DFT results

| formula | space group | method | remark | mixing energy relative to GdInO₃ and YInO₃ in the C2/m structure [meV atom⁻¹] |
|---|---|---|---|---|
| GdYIn2O6 | Cm | SevenNet-0 (machine-learned potential) | doubtful: the cell and its end members may not have kept one structure | 0.790 |